Relaxed structures from a DFT study of these cases:
- C on O's site with added H near the interface of amorphous Al2O3 on amorphous InGaZnO4
- C on O's site near the interface of amorphous Al2O3 on amorphous InGaZnO4

They can include metastable forms and reference structures, such as a clean host or a free molecule. Learned potentials proposed many of the starting structures, and made any amorphous part.

A periodic cell (Al52CGa20HIn20O157Zn20, charge +1), relaxed in r2SCAN:
271
Lattice="11 0 0 0 11 0 0 0 25.6374" pbc="T T T"
O 0.281 9.86 0.231
Ga 8.288 3.683 0.281
O 7.551 9.457 0.252
In 2.519 3.882 0.501
Zn 6.891 0.22 0.725
Zn 3.521 0.523 0.665
O 5.68 7.147 0.668
Ga 5.765 5.256 0.999
O 8.922 5.299 1.004
In 10.921 6.088 1.087
In 3.549 7.463 1.119
O 1.385 7.666 1.144
In 9.402 9.063 1.051
O 5.883 3.146 1.189
O 3.89 5.252 1.436
O 3.065 2.171 1.644
O 9.002 2.607 1.611
Zn 10.92 2.807 1.61
O 3.372 9.794 1.587
O 0.348 0.89 1.688
Zn 1.487 9.612 1.831
O 0.831 4.416 2.139
O 5.906 0.283 2.48
O 9.697 7.495 2.465
O 8.784 10.418 2.645
Ga 5.917 2.128 2.671
O 6.386 5.417 2.809
Zn 8.472 5.809 2.871
Ga 10.379 0.195 3.086
O 4.234 7.651 3.108
Zn 4.438 4.708 3.319
Ga 2.893 2.018 3.446
Zn 8.923 2.861 3.526
O 0.492 9.676 3.536
In 4.331 9.852 3.463
O 1.056 6.615 3.801
O 4.633 2.766 3.897
Ga 10.78 7.927 3.914
O 7.196 2.149 4.014
O 9.659 4.617 4.006
Ga 0.639 4.781 4.018
In 6.031 7.106 4.134
O 2.951 0.35 4.158
O 10.111 1.47 4.321
O 1.664 3.057 4.312
In 7.427 10.916 4.395
Zn 2.841 7.085 4.499
O 6.037 9.255 4.579
O 3.342 5.263 4.715
O 7.979 6.718 4.839
Zn 1.685 10.163 5.108
O 3.11 8.864 5.221
Zn 0.344 2.246 5.541
Ga 5.747 2.496 5.578
O 10.518 7.996 5.697
O 8.803 10.197 5.844
In 8.477 4.852 5.911
O 6.29 0.77 6.025
O 0.638 4.75 5.966
O 5.227 6.861 6.023
H 8.198 2.198 6.092
O 6.388 4.161 6.075
In 2.654 4.005 6.184
In 8.535 8.161 6.396
O 4.144 2.461 6.622
In 4.721 8.741 6.588
Zn 0.124 6.43 6.697
C 8.757 2.853 6.756
O 0.986 10.497 6.872
O 10.02 2.23 7.037
O 1.558 2.337 7.067
Zn 5.459 5.413 7.226
Zn 2.849 0.877 7.305
In 9.93 0.02 7.417
O 9.168 6.279 7.421
O 6.836 8.859 7.523
O 1.584 7.283 7.648
O 4.154 10.477 7.697
O 3.696 4.735 7.954
Ga 1.045 8.976 8.001
In 6.304 10.978 7.99
Ga 4.259 2.925 8.482
O 10.235 9.028 8.543
O 8.288 0.347 8.72
In 7.909 2.638 8.692
In 0.351 2.942 8.713
Zn 2.924 6.477 8.726
O 4.336 7.958 8.66
O 5.886 1.967 8.78
O 6.075 5.775 9.122
O 3.04 1.72 9.229
Zn 9.357 5.72 9.29
In 6.42 7.902 9.345
O 10.866 0.966 9.39
O 2.01 9.677 9.42
Ga 3.849 9.563 9.511
O 9.547 3.829 9.589
O 1.592 4.079 9.899
O 5.664 9.999 9.938
Zn 1.662 0.445 10.003
O 8.231 7.259 10.219
Ga 9.919 8.154 10.168
O 4.561 3.493 10.371
Ga 4.88 5.289 10.448
O 10.867 6.604 10.369
O 3.317 6.398 10.649
In 9.269 0.355 10.661
Zn 5.83 1.928 10.742
O 7.831 1.979 10.77
Ga 2.757 3.01 10.955
O 9.756 9.489 11.424
O 2.011 1.448 11.573
In 1.188 5.415 11.583
O 3.524 9.323 11.623
In 9.194 3.219 11.715
Zn 7.54 6.527 12.033
Ga 4.293 7.483 11.979
O 5.482 5.923 12.07
Zn 5.338 10.264 12.066
O 5.965 8.399 12.2
O 5.221 1.151 12.315
O 0.018 3.72 12.303
O 2.816 4.209 12.382
O 10.03 1.114 12.539
O 8.095 4.757 12.468
Ga 0.867 1.309 12.946
Ga 9.845 8.972 13.222
Ga 2.368 9.169 13.186
Zn 4.283 4.765 13.426
O 3.227 7.417 13.441
O 8.371 7.806 13.368
O 0.599 8.319 13.364
O 0.652 5.664 13.649
Ga 5.976 1.955 13.758
O 7.822 2.241 13.833
O 1.551 10.784 13.758
O 5.851 3.784 13.948
Ga 6.742 8.512 13.93
Al 0.081 4.06 14.111
Al 7.701 4.123 14.079
O 6.426 10.291 14.133
O 0.82 2.437 14.346
Al 0.69 7.063 14.634
O 9.574 10.021 14.695
In 9.295 1.111 14.837
O 9.422 3.932 14.849
O 3.159 9.307 15.012
O 7.405 5.622 15.066
O 4.11 5.729 15.264
Al 3.649 7.572 15.288
O 5.707 7.651 15.289
O 5.345 1.464 15.447
Al 1.956 10.492 15.508
O 10.25 7.312 15.613
O 2.001 6.84 15.742
Al 6.233 10.958 15.746
O 3.063 3.422 15.767
Al 5.779 5.77 15.859
O 0.689 4.297 16.006
Al 2.455 5.089 16.045
Al 8.688 6.525 15.963
Al 1.391 2.536 16.065
Al 9.862 9.03 16.221
O 7.865 0.354 16.3
O 2.236 1.011 16.271
O 8.177 8.249 16.336
O 0.568 9.682 16.315
Al 4.585 2.799 16.409
O 10.498 1.927 16.495
Al 9.773 3.627 16.67
O 5.71 4.154 16.756
O 5.561 9.767 16.835
Al 6.528 8.229 16.977
O 8.046 2.89 17.249
O 8.923 5.222 17.183
O 3.941 7.702 17.284
O 6.593 6.405 17.425
Al 7.247 4.425 17.609
O 2.788 10.227 17.736
Al 7.887 1.238 17.82
O 2.517 5.236 17.821
O 4.274 1.996 17.934
Al 4.212 9.331 17.867
O 1.534 2.608 18.025
Al 1.065 9.635 18.017
Al 2.642 1.083 18.125
Al 2.718 6.904 18.318
O 10.138 9.137 18.371
O 10.325 3.562 18.478
Al 10.879 1.825 18.624
Al 1.161 4.333 18.631
O 1.366 8.002 18.552
O 6.468 0.586 18.656
O 6.764 8.526 18.743
O 0.856 0.224 18.797
O 9.313 0.873 18.782
O 0.13 5.787 18.864
Al 9.46 5.091 19.196
Al 7.208 6.81 19.183
Al 10.7 7.475 19.238
O 7.469 4.788 19.334
O 8.953 6.882 19.34
Al 5.1 1.559 19.473
Al 9.476 10.316 19.596
O 4.564 9.365 19.651
Al 6.383 10.003 19.8
O 3.325 0.934 19.893
O 3.449 6.757 19.931
O 1.886 4.249 20.325
O 0.452 1.924 20.422
O 5.947 6.414 20.384
O 5.981 2.833 20.456
O 8.005 10.197 20.498
Al 0.981 0.202 20.683
Al 6.154 4.643 20.791
Al 4.838 7.787 20.751
O 2.094 9.771 20.841
O 5.561 0.383 20.882
O 9.772 4.725 20.915
Al 3.765 10.516 20.937
Al 2.95 5.486 21.05
O 0.116 7.503 20.97
O 10.469 10.321 21.017
Al 1.302 3.002 21.458
O 6.197 8.807 21.473
O 4.37 4.585 21.653
Al 6.583 1.678 21.815
Al 0.045 5.8 21.785
Al 1.677 8.175 21.755
O 3.608 8.205 22.028
O 1.807 6.274 22.141
Al 7.604 9.625 22.125
O 8.259 2.327 22.225
O 7.203 4.845 22.292
Al 8.893 4.176 22.369
O 0.988 0.466 22.501
O 2.682 2.461 22.51
O 0.405 3.955 22.608
Al 10.618 10.212 22.826
O 3.869 10.929 22.758
Al 4.13 3.38 22.938
O 6.996 0.102 23.015
O 9.067 9.059 22.967
O 5.591 2.389 23.137
O 9.78 5.932 23.069
Al 2.457 0.843 23.289
O 0.787 8.85 23.264
O 5.03 6.409 23.647
Al 6.59 5.739 23.694
Al 9.27 7.446 23.749
Al 4.14 7.874 23.652
Al 5.351 10.803 23.741
Al 8.68 1.667 23.838
O 9.992 0.489 24.159
O 9.31 3.504 24.186
O 7.577 7.147 24.207
Al 0.097 3.89 24.305
O 5.349 9.1 24.261
O 4.048 3.46 24.716
O 2.828 7.988 24.793
O 2.135 0.497 24.947
Al 5.704 2.597 25.032
Al 1.044 8.36 25.002
O 6.673 4.557 25.065
O 5.193 0.768 25.249
O 7.494 1.912 25.156
O 1.019 5.108 25.17
O 10.272 7.635 25.204
Al 6.542 8.196 25.211
O 0.578 2.536 25.326
Al 0.423 0.693 25.472

A periodic cell (Al52CGa20HIn20O157Zn20, charge +5), relaxed in r2SCAN:
271
Lattice="11 0 0 0 11 0 0 0 25.6374" pbc="T T T"
Ga 8.431 3.72 0.021
O 7.491 9.525 0.312
In 2.502 3.905 0.376
Zn 6.812 0.315 0.743
Zn 3.514 0.554 0.661
O 5.785 7.077 0.745
O 9.272 5.346 0.826
O 0.019 10.747 0.778
In 9.432 9.413 0.941
Ga 5.792 5.129 1.028
In 3.659 7.463 1.037
O 1.507 7.814 1.04
O 5.817 3.142 1.138
O 3.912 5.206 1.443
In 0.089 6.304 1.399
O 8.972 2.737 1.482
Zn 1.405 9.684 1.598
O 3.332 9.814 1.556
Zn 10.805 3.187 1.696
O 3.23 2.22 1.768
O 1.184 4.53 2.2
O 5.665 0.416 2.411
Zn 8.489 6.21 2.437
O 9.607 7.837 2.378
O 0.59 1.606 2.562
Ga 5.239 2.227 2.578
O 8.816 10.752 2.622
O 6.729 5.354 2.696
Zn 8.25 3.613 3.011
O 4.093 7.434 3.096
Ga 10.421 0.395 3.222
Ga 2.199 2.042 3.337
Zn 3.694 4.705 3.289
In 4.24 9.786 3.404
O 0.541 9.823 3.494
O 9.783 4.702 3.635
O 0.724 6.838 3.631
O 7.032 2.328 3.679
In 6.017 7.053 3.902
Ga 10.543 8.254 3.93
O 4.298 2.939 4.033
O 6.084 9.138 3.968
In 7.201 10.938 3.963
Ga 0.776 4.927 4.08
O 3.021 0.556 4.265
Zn 2.524 7.241 4.267
H 6.752 2.401 4.605
O 8.058 6.978 4.556
O 1.366 3.133 4.666
O 2.743 5.376 4.782
O 10.182 0.886 4.998
O 3.043 8.902 5.084
Zn 1.683 10.298 5.107
Ga 4.266 1.522 5.369
O 5.932 0.87 5.489
In 9.141 5.424 5.502
O 10.29 8.522 5.732
Zn 10.793 2.496 5.785
O 7.921 10.077 5.769
O 0.27 5.283 5.943
O 5.607 7.008 6.075
C 7.936 3.835 6.259
O 8.651 2.78 6.407
In 7.813 8.037 6.374
In 2.316 4.123 6.499
In 9.792 10.537 6.557
O 3.354 2.172 6.768
In 4.105 8.334 6.826
Zn 0.057 7.009 6.896
O 0.976 10.706 6.875
O 6.904 3.972 6.987
O 9.066 6.572 7.329
O 4.4 10.364 7.262
In 6.496 10.876 7.327
O 0.762 2.901 7.41
Zn 5.533 5.526 7.352
O 1.781 7.723 7.546
O 4.007 4.445 7.73
Zn 1.823 1.265 7.808
O 7.032 8.941 8.031
O 8.618 0.438 8.081
Ga 1.061 9.335 8.13
O 6 1.713 8.485
In 7.971 2.422 8.539
Ga 4.326 2.671 8.459
O 10.312 9.149 8.691
O 4.309 8.219 8.911
Zn 8.308 5.702 8.993
O 9.154 3.979 9.078
Ga 4.022 10.25 9.114
O 3.289 1.165 9.189
O 6.219 5.948 9.173
O 0.218 1.072 9.516
In 0.135 3.244 9.457
Zn 2.455 7.454 9.502
O 2.196 9.72 9.5
In 6.347 8.206 9.819
O 2.036 3.925 9.91
In 9.527 10.964 9.989
O 5.598 10.359 10.084
O 4.723 3.381 10.244
Ga 10.114 7.922 10.188
O 0.622 6.89 10.294
O 8.407 7.162 10.3
Zn 1.806 0.339 10.445
Ga 4.963 5.229 10.412
Zn 6.109 1.238 10.521
O 8.13 1.518 10.542
O 3.445 6.36 10.711
Ga 3.084 2.981 11.181
O 9.908 9.411 11.326
O 10.873 3.671 11.487
In 1.348 5.288 11.586
O 2.275 1.464 11.829
O 3.433 9.305 11.895
In 9.107 2.726 12.001
O 5.62 5.889 12.028
Ga 4.297 7.484 12.01
O 5.962 8.431 11.986
Zn 7.71 6.289 12.061
O 5.235 1.276 12.217
Zn 5.061 10.335 12.291
O 2.972 4.237 12.502
O 8.187 4.514 12.482
O 10.188 1.083 12.827
Ga 1.016 1.262 13.138
Ga 9.868 8.938 13.119
O 8.37 7.772 13.237
Ga 2.327 9.078 13.346
O 0.606 8.208 13.37
Zn 4.422 4.939 13.487
O 0.477 5.502 13.539
O 3.329 7.228 13.509
Ga 5.938 2.018 13.698
O 7.822 2.153 13.78
Ga 6.749 8.441 13.809
O 1.535 10.711 13.94
O 6.293 10.198 14.041
O 5.9 3.815 14.058
Al 7.735 4.07 14.133
O 1.001 2.626 14.302
Al 0.077 4.086 14.44
Al 0.677 6.901 14.572
O 9.548 9.899 14.623
In 9.329 0.995 14.857
O 9.413 3.803 14.933
O 7.49 5.589 15.079
O 3.141 9.182 15.09
Al 3.692 7.475 15.33
O 5.795 7.608 15.251
O 5.349 1.434 15.379
O 4.196 5.676 15.402
O 10.26 7.164 15.576
O 2.007 6.699 15.663
Al 1.989 10.389 15.685
Al 6.205 10.908 15.661
O 3.096 3.377 15.849
Al 5.879 5.703 15.908
Al 1.432 2.505 16.11
O 0.707 4.285 16.14
Al 2.552 5.038 16.119
Al 8.705 6.444 16.084
Al 9.901 8.907 16.071
O 7.842 0.277 16.251
O 2.239 0.976 16.304
O 10.553 1.875 16.447
Al 4.635 2.745 16.417
O 8.267 8.197 16.399
O 0.511 9.619 16.398
Al 9.737 3.485 16.789
O 5.778 4.086 16.824
O 5.577 9.736 16.807
Al 6.589 8.223 16.956
O 8.071 2.76 17.3
O 8.939 5.105 17.253
O 3.975 7.653 17.282
O 6.682 6.388 17.431
Al 7.293 4.29 17.697
O 2.758 10.141 17.686
Al 7.924 1.094 17.818
Al 4.229 9.296 17.846
O 4.3 1.888 17.909
O 2.555 5.204 17.879
Al 2.649 1.019 18.146
O 1.545 2.559 18.086
Al 1.014 9.554 18.111
Al 2.779 6.868 18.344
O 10.315 3.464 18.581
O 1.406 7.911 18.572
O 10.23 9.057 18.589
O 6.506 0.505 18.693
Al 1.193 4.291 18.655
O 6.83 8.513 18.737
O 9.367 0.781 18.79
Al 10.928 1.766 18.753
O 0.917 0.188 18.874
O 0.138 5.697 18.963
Al 7.269 6.806 19.171
Al 9.482 5.016 19.316
Al 10.741 7.408 19.302
Al 5.104 1.475 19.441
O 7.53 4.683 19.401
O 8.991 6.802 19.419
O 4.621 9.331 19.633
Al 9.534 10.262 19.684
Al 6.444 9.962 19.806
O 3.385 0.836 19.898
O 3.527 6.739 19.936
O 1.932 4.23 20.345
O 5.947 2.803 20.395
O 6.012 6.38 20.352
O 0.494 1.888 20.55
O 8.049 10.162 20.554
Al 4.913 7.751 20.707
Al 1.04 0.164 20.758
Al 6.169 4.624 20.763
O 5.609 0.324 20.937
O 2.13 9.719 20.855
Al 3.024 5.457 21.024
O 0.192 7.443 21.018
Al 3.811 10.415 20.966
O 9.8 4.688 21.096
O 10.523 10.304 21.104
Al 1.371 3.021 21.515
O 6.26 8.739 21.495
O 4.432 4.563 21.623
Al 6.5 1.7 21.71
Al 1.778 8.127 21.739
Al 0.185 5.773 21.826
O 3.723 8.24 21.994
Al 7.683 9.503 22.133
O 8.206 2.119 22.184
O 1.97 6.294 22.157
Al 8.796 3.841 22.277
O 7.244 4.736 22.266
O 2.771 2.394 22.465
O 1.084 0.341 22.608
O 0.672 4.075 22.7
O 3.924 10.856 22.809
Al 4.167 3.375 22.897
Al 10.742 10.077 22.863
O 9.159 9.016 23.001
O 5.619 2.365 23.114
O 7.102 10.941 23.159
Al 2.557 0.831 23.305
O 0.921 8.693 23.323
O 10.305 6.101 23.369
O 5.216 6.35 23.577
Al 4.296 7.774 23.565
Al 8.388 1.166 23.709
Al 6.759 5.692 23.676
Al 5.389 10.703 23.782
Al 9.42 7.497 23.893
O 9.33 3.741 24.014
O 9.986 0.472 24.073
Al 10.983 4.493 24.243
O 7.72 7.109 24.27
O 5.393 9.013 24.318
O 4.072 3.495 24.674
O 3.007 7.644 24.708
Al 1.215 7.585 24.773
O 2.104 0.794 24.986
Al 5.729 2.593 24.987
O 7.508 1.877 25.084
O 6.773 4.537 25.075
O 5.168 0.767 25.218
Al 0.349 1.054 25.201
O 1.107 5.585 25.199
O 10.373 7.922 25.321
Al 6.624 8.147 25.261
O 0.51 2.92 25.399

A periodic cell (Al52CGa20HIn20O157Zn20, charge +5), relaxed in r2SCAN:
271
Lattice="11 0 0 0 11 0 0 0 25.6374" pbc="T T T"
Ga 8.382 3.655 0.01
In 2.522 3.958 0.338
O 7.539 9.577 0.267
Zn 6.779 0.309 0.731
O 5.788 7.153 0.72
Zn 3.532 0.659 0.765
O 9.473 5.195 0.76
O 0.031 10.779 0.855
Ga 5.78 5.179 0.987
In 9.456 9.39 0.957
O 5.808 3.193 1.127
In 3.707 7.55 1.101
O 1.554 7.881 1.056
O 3.906 5.267 1.312
In 0.158 6.371 1.413
O 8.956 2.67 1.451
Zn 10.76 3.365 1.587
Zn 1.472 9.743 1.628
O 3.018 2.334 1.675
O 3.399 9.859 1.693
O 1.185 4.631 2.242
Zn 8.552 5.976 2.335
O 9.599 7.736 2.349
O 5.699 0.577 2.367
O 0.408 1.776 2.577
O 6.728 5.43 2.633
O 8.867 10.628 2.658
Ga 5.744 2.424 2.755
Ga 10.425 0.406 3.17
Ga 2.067 2.173 3.224
Zn 8.584 3.238 3.229
Zn 3.764 4.93 3.249
O 4.102 7.102 3.157
O 0.522 9.839 3.494
In 4.355 10.117 3.537
O 9.781 4.705 3.636
O 0.719 6.917 3.716
O 6.158 9.166 3.67
In 6.094 7.129 3.795
In 7.246 0.02 3.919
O 7.22 2.208 3.887
O 4.464 3.135 3.932
Ga 10.465 8.282 3.914
Ga 0.803 4.998 4.112
O 2.888 0.745 4.208
Zn 2.536 7.324 4.284
O 8.07 7.07 4.593
O 1.366 3.192 4.681
O 2.705 5.424 4.83
O 10.152 0.938 4.967
O 3.119 9.001 5.029
Zn 1.69 10.34 5.032
O 5.51 0.457 5.225
Ga 4.25 1.746 5.158
In 9.089 5.476 5.465
O 10.244 8.592 5.729
Zn 10.828 2.522 5.772
O 7.826 10.155 5.778
O 0.208 5.289 5.979
O 5.603 7.096 6.093
C 7.97 3.874 6.315
In 7.74 8.097 6.396
O 8.757 2.883 6.546
In 2.338 4.169 6.49
In 9.756 10.588 6.494
O 3.482 2.257 6.707
Zn 0.027 7.053 6.844
O 0.984 10.705 6.834
In 4.02 8.331 6.85
O 6.945 4.004 7.06
In 6.336 10.898 7.195
Zn 5.496 5.563 7.299
O 9.014 6.634 7.308
O 0.882 2.81 7.406
O 4.272 10.349 7.352
O 1.794 7.752 7.509
Zn 2.08 1.146 7.577
O 3.986 4.5 7.811
O 8.643 0.459 8.059
O 6.998 9.051 8.072
Ga 1.031 9.354 8.105
O 5.985 1.683 8.385
In 7.955 2.401 8.543
Ga 4.33 2.696 8.464
O 10.303 9.083 8.685
Zn 8.154 5.856 8.886
O 4.298 8.225 8.977
O 8.992 4.12 9.147
O 6.156 6.015 9.14
O 3.267 1.182 9.178
Ga 3.995 10.221 9.188
In 0.469 2.944 9.448
Zn 2.424 7.474 9.524
O 2.163 9.675 9.503
O 0.166 0.904 9.591
In 6.328 8.244 9.836
In 9.427 10.865 9.934
H 9.472 4.173 10.036
O 2.212 3.773 10.068
O 4.864 3.343 10.237
Ga 10.13 7.873 10.187
O 5.523 10.425 10.212
O 0.638 6.842 10.3
O 8.388 7.181 10.312
Ga 4.945 5.221 10.373
Zn 1.781 0.255 10.473
Zn 6.053 1.307 10.526
O 8.073 1.51 10.532
O 3.401 6.315 10.719
O 10.613 3.814 11.098
O 9.907 9.383 11.316
Ga 3.329 2.814 11.363
In 1.427 5.191 11.541
O 2.185 1.432 11.827
O 3.379 9.293 11.912
In 9.08 2.666 12.021
O 5.623 5.887 11.982
Ga 4.275 7.478 11.985
O 5.92 8.436 11.978
Zn 7.69 6.266 12.05
O 5.023 1.424 12.207
Zn 4.994 10.375 12.288
O 8.203 4.487 12.476
O 3.04 4.159 12.564
O 10.189 1.12 12.873
Ga 9.842 8.897 13.1
Ga 1.02 1.202 13.206
O 8.323 7.772 13.218
O 0.587 8.151 13.342
Ga 2.294 9.037 13.371
Zn 4.429 5.017 13.506
O 0.464 5.405 13.472
O 3.365 7.174 13.508
Ga 5.863 2.061 13.704
O 7.753 2.115 13.747
Ga 6.702 8.451 13.782
O 6.222 10.224 13.997
O 1.503 10.654 13.992
O 5.897 3.851 14.064
Al 7.729 4.059 14.127
O 1.032 2.617 14.302
Al 0.069 4.045 14.471
Al 0.654 6.82 14.514
O 9.552 9.886 14.591
In 9.29 0.986 14.874
O 9.397 3.731 14.914
O 7.498 5.578 15.067
O 3.122 9.137 15.093
O 5.799 7.607 15.239
Al 3.685 7.444 15.346
O 5.31 1.441 15.378
O 4.204 5.663 15.447
O 10.238 7.112 15.516
O 1.986 6.646 15.607
Al 6.159 10.908 15.644
Al 1.988 10.342 15.744
O 3.084 3.362 15.879
Al 5.895 5.678 15.917
Al 9.913 8.867 16.012
Al 1.428 2.479 16.133
Al 2.545 5.02 16.137
Al 8.687 6.424 16.103
O 7.804 0.25 16.234
O 0.681 4.26 16.152
O 2.235 0.951 16.316
O 10.553 1.847 16.427
O 8.291 8.191 16.401
O 0.49 9.578 16.427
Al 4.618 2.735 16.456
Al 9.736 3.447 16.801
O 5.785 4.064 16.839
O 5.554 9.719 16.787
Al 6.605 8.229 16.945
O 8.927 5.06 17.237
O 8.072 2.706 17.29
O 3.954 7.627 17.286
O 6.705 6.393 17.409
Al 7.304 4.229 17.71
O 2.742 10.103 17.675
Al 7.912 1.045 17.823
O 4.288 1.861 17.933
O 2.542 5.189 17.893
Al 4.224 9.269 17.855
O 1.534 2.543 18.099
Al 2.634 0.991 18.171
Al 0.992 9.522 18.152
Al 2.782 6.845 18.379
O 10.297 3.431 18.591
O 1.402 7.875 18.58
O 6.492 0.468 18.691
Al 1.186 4.274 18.684
O 6.838 8.509 18.722
O 10.243 9.035 18.663
O 9.366 0.749 18.784
Al 10.922 1.747 18.793
O 0.921 0.177 18.884
O 0.118 5.67 18.946
Al 7.265 6.8 19.161
Al 9.474 4.987 19.336
Al 10.736 7.376 19.323
O 7.537 4.639 19.402
O 8.982 6.773 19.415
Al 5.095 1.432 19.466
O 4.617 9.292 19.632
Al 9.533 10.25 19.718
Al 6.439 9.93 19.823
O 3.375 0.786 19.911
O 3.522 6.718 19.969
O 6.007 6.348 20.322
O 5.953 2.761 20.4
O 1.906 4.23 20.378
O 0.493 1.882 20.569
O 8.042 10.165 20.567
Al 4.921 7.719 20.728
Al 1.046 0.155 20.779
Al 6.17 4.592 20.763
O 2.1 9.685 20.84
O 5.602 0.282 20.94
O 0.192 7.401 21.034
Al 3.793 10.352 20.994
O 9.809 4.665 21.103
Al 3.02 5.44 21.061
O 10.516 10.321 21.134
O 6.288 8.705 21.472
Al 1.347 3.018 21.559
O 4.435 4.529 21.61
Al 6.521 1.648 21.716
Al 1.768 8.114 21.752
Al 0.188 5.75 21.867
O 3.734 8.286 21.991
Al 7.683 9.501 22.15
O 8.221 2.106 22.167
O 1.985 6.297 22.194
Al 8.793 3.829 22.282
O 7.245 4.731 22.26
O 2.756 2.383 22.481
O 1.098 0.33 22.616
O 0.664 4.088 22.741
O 3.909 10.856 22.815
Al 4.181 3.334 22.878
Al 10.748 10.091 22.893
O 9.165 9.03 23.016
O 5.616 2.31 23.104
O 7.106 10.966 23.137
Al 2.552 0.826 23.345
O 0.923 8.686 23.328
O 10.262 6.084 23.378
O 5.239 6.394 23.484
Al 4.319 7.817 23.569
Al 8.409 1.185 23.713
Al 6.771 5.722 23.658
Al 5.384 10.749 23.775
Al 9.438 7.51 23.905
O 9.314 3.693 24.008
O 10.002 0.481 24.11
Al 10.942 4.513 24.292
O 7.734 7.134 24.278
O 5.437 9.053 24.28
O 4.096 3.497 24.64
O 3.056 7.711 24.738
Al 1.271 7.603 24.787
O 2.1 0.765 25.023
Al 5.694 2.581 24.999
O 7.479 1.888 25.062
O 6.797 4.596 25.067
O 5.138 0.777 25.224
O 1.129 5.635 25.185
Al 0.356 1.083 25.262
O 10.405 7.929 25.329
Al 6.651 8.201 25.251
O 0.514 2.955 25.38
